First-principles data

Calculations on an O atom (bonded to 3 In and 1 Ga at 1.88 to 2.36 Å) (the higher in coupling of 2 such) in amorphous In-Ga mixed oxide with a molar In-to-Ga ratio of 1:1 (quenched sample no. 7, free of defects) with LAK on r²SCAN geometries (remark: such values missed their lab check; a learned potential made the glass) yield a C_Q (e²qQ/h) of ¹⁷O of 3.69 MHz.
Calculations on an In atom (bonded to 5 O; 2.76 Å from the defect) at an O vacancy holding two H (charge +2; as one H on metal and a hydroxyl; the missing O was bonded to 3 In and 1 Zn; nearest metals Zn at 1.8 Å, In at 2.2 Å, In at 2.3 Å, In at 2.8 Å and In at 3.0 Å) in amorphous In-Zn oxide (In:Zn = 1:1) with HSE06 on r²SCAN geometries (remark: such values missed their lab check, which had only other elements; a learned potential made the glass) yield a QCC C_Q for In-115 of 223 MHz.
Calculations on the second transition state in the aqueous cleavage of the B-N bond of B(NH2)(OH)-NHB(NH2)2 (a cluster model of boron nitride) by water (helped by H3PO4) (3 further explicit waters, etchant at 1 mol/L, associative path; at this point: H transfer) with B3LYP-D4/C-PCM yield a distance between the central B and the leaving N of 1.514 Å and a modulus of the imaginary frequency ω_i of 732 1/cm.
Calculations on the reaction Cu(dmap)2* → Cu(dmap)* + dmap* on Al-terminated θ-CuAl2(001) (dmap: 1-dimethylamino-2-propoxide) with r²SCAN+rVV10//rev-vdW-DF2 (remark: this method puts whole depositions too far uphill; a bond is so stretched that an adsorbate may be little more than its pieces) yield a reaction energy for separately adsorbed reactants and products of -1.18 eV.
With r²SCAN+rVV10, we obtain for perovskite KNbO3 ((110) film at 0% biaxial strain, space group R3m, pseudocubic axes a ≤ b) (remark: not checked against measurements; one mode may be slightly unstable) an a-axis lattice constant of 4.008 Å, a b lattice parameter of 4.009 Å, a c-axis lattice constant of 4.007 Å, a volume per formula unit of 64.38 Å³, an average bond angle at the anions bridging octahedra of 171.6 degrees and a max(abs(α − 90°), abs(β − 90°), abs(γ − 90°)) of 0.1 degrees.
With LDA + Kubo-Greenwood on PBEsol geometries, we obtain for W randomly substituted for Cu in Cu (copper) [No. 225] (c = 5.8/100 per lattice site, no phonons, direction-averaged) a residual electrical resistivity of 91.9 uOhm cm and a residual resistivity per unit defect concentration of 16 μΩ cm per % of sites.
With optB88-vdW//rev-vdW-DF2, we obtain for the reaction Hf(MeCp)(CH3)* → Hf(CH3)* + (MeCp)* on Si-terminated HfSi(210) (axes b < c < a) (remark: this method puts whole depositions too far uphill) a reaction energy for separately adsorbed reactants and products of 1.39 eV.
Calculations on a shorted capacitor of polar (Pca21) Hf0.5Zr0.5O2 (001) between Mo(110) electrodes (8 cation planes thick, ordered alloy, bcc Mo strained to fit the film, single domain, polarization counted from cubic fluorite, with In in place of all the outermost cations and 1/2 O removed for each outermost cation at its top interface, polarized toward the top interface, at the interface that the polarization points away from) with r²SCAN+rVV10 (remark: not checked against measurements; an interface reacted) yield an areal number density of film Zr to electrode Mo contacts of 13.9 per nm², a d_min(Zr_film–Mo_electrode) of 2.95 Å and an average Zr–Mo contact length (Zr in the film, Mo in the electrode) of 3.43 Å.
With PBEsol, we obtain for Ge at the Cu(111)/TiN(111) coincidence interface with Ti-terminated TiN (one solute per 0.66 nm² of interface, lattice-matched at 4:3 surface cells with a 30° twist, mismatch strain of -2.4% and -2.4% taken up by TiN) (remark: not checked against measurements; an idealized interface, with no sites tried inside the TiN) a minimum segregation energy over all sites, relative to a substitutional site in bulk Cu (negative if bound) of -0.55 eV.
With transition-state theory on rev-vdW-DF2//r²SCAN+rVV10, we obtain for the etch step (*O)SiF3 + *Si-F → *O-*Si + SiF4(g) (SiF4 leaving, with a neighbour's F; once the site has reacted with 2 HF) on a-SiO2 (4.1 F/nm²) (surface Si with pre-reaction bonds to F of 1.56, 1.57 and 1.57 Å and to O of 1.60 Å, of which the 1.60 Å one breaks, lateral cell area 1.45 nm²) (remark: r2SCAN+rVV10 missed its lab check on barriers; one patch of a glass that a learned potential made; one site of one small amorphous model; the surface is metastable, as it has a lower form) a log10 of the barrier-crossing rate constant in s⁻¹ at 25 °C of -41.1, a log10 of the barrier-crossing rate constant in s⁻¹ at 250 °C of -18.6 and a log10 of the barrier-crossing rate constant in s⁻¹ at 600 °C of -6.7.
Calculations on the reaction H(g) → H(surface) on bare GaAs(110) following hydrogen adsorption, 1.5 × 10¹⁴ cm⁻² H added (surface unit cell of 1.35 nm²) with RPBE//r²SCAN+rVV10 (remark: r2SCAN+rVV10 missed its lab check on metals) yield an avg. reaction energy, zero to current coverage of -2.20 eV.
With r²SCAN molecular dynamics, we obtain for one impact of a neutral 25 eV Xe atom on fluorinated (-111) surface of monoclinic HfO2 with 18.3 fluorine atoms per square nanometer (incident along the surface normal, aim point 0.1 Å from the topmost Hf, trajectory 0.54 Å from F (1.8 Å above the top) and 0.10 Å from a top Hf, T = 0 K, depth measured down from the topmost host atom (negative above)) (remark: one trajectory, not a mean) a distance from the projectile to the nearest atom at 77.2 fs of 2.18 Å, a distance from the projectile to the nearest atom at 104.1 fs of 2.56 Å, a distance from the projectile to the nearest atom at 144.9 fs of 2.39 Å, a distance from the projectile to the nearest atom at 186.9 fs of 3.18 Å, a distance from the projectile to the nearest atom at 228 fs of 3.29 Å and a distance from the projectile to the nearest atom at 270 fs of 3.50 Å.
With RPBE//r²SCAN+rVV10, we obtain for a neutral Pb atom on Si's site in clean As-terminated Si(001)-(2×1) (surface cell area 2.36 nm²) (remark: r2SCAN+rVV10 missed its lab check) a segregation energy from the ninth to the second atomic layer, negative if favourable of -0.68 eV, a layer-9-to-layer-3 segregation energy, inter-row position, negative values favour segregation of -0.49 eV, a fourth-layer segregation energy between the dimer rows, referenced to the ninth layer, negative if favourable of -0.35 eV, an energy of the atom in the fourth layer under a dimer row relative to the ninth layer of 0.24 eV and an energy of the atom in the sixth layer relative to the ninth layer of -0.02 eV.
With rev-vdW-DF2, we obtain for the band of the C-C stretch of CH bonded to two C and Ru (the lower in wavenumber of 2 such; one mode per cell) at the reacting site after the step RuCp2 → Ru(C5H5)* + C5H5* on pristine Al(111) (1.1 nm² supercell) (remark: not checked against measurements; the product may have lower forms) a surface-normal component of the infrared intensity per cell of 2.9 km/mol.
Calculations on La_Si in an amorphous HfO2/amorphous SiO2 stack between TiN(001) electrodes with 1.7 excess O per nm² (3.5 Å from the electrode's outer plane at interface 2 (with the amorphous SiO2), in the amorphous SiO2, at a site bonded to 4 O, 8.6×10¹³ per cm²) with HSE06 (remark: one site in one model; the defect moves or rebonds away from this site; includes another atom's leaving its site) yield a defect-induced gain in Bader electrons of the electrode of -0.38 and a Bader charge on La of 2.27 e.
Calculations on the reaction Hf(CH3)(NH3)Cp2* → Hf(NH3)Cp2* + CH3* on Hf/N-terminated HfN(100) with harmonic transition-state theory on rev-vdW-DF2 (remark: this method missed its lab check on barriers; only an estimate, as no saddle converged) yield a log10(k_f/s⁻¹) at 200 °C of 7.6, a log10(k_f/s⁻¹) at 300 °C of 8.6, a log10(k_f/s⁻¹) at 400 °C of 9.2 and a base-10 logarithm of the per-site reverse rate constant in s⁻¹ at 300 °C and unit coverages of -1.5.
With ωB97X-D3(BJ), we obtain for the gas-phase protolysis SiH3N(CH3)2 + (CH3)2NNH2 → SiH2(N(CH3)2)(NHN(CH3)2) + H2 an interatomic distance R(Si-N) of the newly created bond in the first product of 1.72 Å, a Mayer bond index for the Si-N bond formed in the first product of 1.15, a charge on Si in the first product from Hirshfeld population analysis of 0.38 e, a second-product H–H separation for the newly formed bond of 0.76 Å and a bond order (Mayer) of the H-H bond created in the second product of 1.00.
Calculations on Au on Si's site next to Ge on Si's site in diamond cubic Si [Fd-3m] (charge 0, spin 3/2, about C3v symmetry, nucleus: Au with 3 Si at 2.42 Å and 1 Ge at 2.52 Å, part of the defect and with the most spin) with r²SCAN on HSE06 geometries (remark: transition-metal guests' couplings missed their lab check; the ground state is unsure; the orbital term is left out, and may be large) yield a ¹⁹⁷Au Fermi contact term a_iso of -44.5 MHz and a dipolar part T of the ¹⁹⁷Au hyperfine coupling (A∥ = a_iso + 2T) of -0.71 MHz.
Calculations on the (Sc_{Al}–Li_{Al}) defect complex in wurtzite aluminum nitride (charge +1, spin 3/2, about Cs symmetry, nucleus: N with 3 Al at 1.91 to 1.94 Å and 1 Li at 2.11 Å, with the most spin) with HSE06 yield a net p-electron spin within the atom's projector augmented-wave sphere of 0.480 electrons.
With r²SCAN ΔSCF on HSE06 geometries, we obtain for an O atom (bonded to 3 Hf at 2.05 to 2.12 Å; 5.5 Å into the amorphous HfO2 from the interface) in a stack of amorphous HfO2 film on amorphous InGa3Zn2O8 (remark: atoms' shifts narrowly missed their lab check; one small model of the interface) an O 1s chemical shift from the average binding energy in the bulk-like region of the amorphous HfO2 of -0.10 eV.
Calculations on a CuInP2S6-type monolayer of CuBiP2Se6 at the transition state of uniform polarization reversal (the polar form is taken with its dipole pointing up, doped by two symmetric gates, carriers at 300 K, atoms held fixed) with r²SCAN+rVV10 (remark: not checked against measurements) yield an electronic free energy relative to its polar form with 10×10¹³ holes per cm² of 0.49 meV per 10-atom cell, an electronic free energy relative to its polar form with 3×10¹³ holes per cm² of 45.02 meV per 10-atom cell, an electronic free energy relative to its polar form with 1×10¹³ holes per cm² of 63.72 meV per 10-atom cell, an electronic free energy relative to its polar form with no carriers of 74.33 meV per 10-atom cell, an electronic free energy relative to its polar form with 1×10¹³ electrons per cm² of 76.62 meV per 10-atom cell and an electronic free energy relative to its polar form with 3×10¹³ electrons per cm² of 76.61 meV per 10-atom cell.
With PBE0-D4//rev-vdW-DF2, we obtain for solid Mg(C8H20N2)(hfac)2 (C8H20N2 has SMILES CCN(CC)CCN(C)C) (molecular crystal, P21/c, Z = 4 (primitive cell), ordered model of the disordered structure) (remark: the same calculation in rev-vdW-DF2 missed its lab check on differences between like compounds) a sublimation enthalpy ΔH_sub at 298 K of 94.0 kJ mol⁻¹.
Calculations on monoclinic P21/c HfO2 co-doped with Y (12.5%) and W (6.25%) on the cation sublattice (0 GPa, Hf26Y4W2O64 quasirandom supercell, single configuration) with HSE06 (remark: not checked against measurements) yield a shortest edge length of the pseudo-cubic unit cell of 5.158 Å, an intermediate edge length of the pseudocubic cell of 5.191 Å and a longest cell edge in the pseudocubic setting of 5.334 Å.
With r²SCAN+rVV10, we obtain for a Zr monomer at a close-packed step on Ag(100) (remark: this method missed its lab check on barriers; the adatom is metastable, as it's lower once it enters or rearranges the surface; functionals disagree on its spin) a terrace hopping barrier, upper terrace of 0.568 eV, a diffusion barrier for hopping along the lower step edge of 0.316 eV, a step-down diffusion barrier via the hopping mechanism, relative to the upper-edge site of 1.070 eV, a step-edge (Ehrlich–Schwoebel) barrier for interlayer hopping, descent saddle minus terrace saddle of 0.635 eV, an E_ex for descent of the step (from the upper edge) of 0.209 eV and an E_ES (exchange), descent saddle relative to terrace saddle of -0.226 eV.